Computed values

Compound & Symmetry & System & Functional & Magnetization M [μB per atom] \\
\hline
MnTeS$_{2}$ & R-3m & biaxial ε$_{∥}$ = +1%, (0001) plane & hybrid DFT (HSE06) & 1.02 \\
Nb$_{2}$Fe$_{7}$ & Fmmm & - & DFT (r2SCAN) & 1.54 \\